First-principles data

CdMg$_{2}$Te$_{3}$ [Cc]
functional: r²SCAN
Fröhlich-model mass m* of valence-band holes: 0.86 m_0
Frohlich mass (electron): 0.18 m_0